DFT results

With HSE12s, we obtain for ordered In0.5Ga1.5CuO3 (C2/m) (remark: doubtful: the cell and its end members may not have kept one structure) an energy of mixing from CuGaO2 and InGaO2 in the R-3m structure of 129.2 meV/atom.